Simulation summary

formula  space group  system  method  remark  ground-state Bader charge of Al [e]  Bader charge difference Δq of Al (defective minus pristine crystal) [e]
α-Al2O3  R-3c  complex of the oxygen vacancy and a hydrogen interstitial defect, charge -3, atom: Al with 1 H at 1.66 Å, 3 O at 2.00 to 2.59 Å and 4 Al at 2.50 to 2.59 Å, 1.1 Å from the defect  DFT (r2SCAN)  leaves out electrons in basins with no nucleus  1.93  -0.58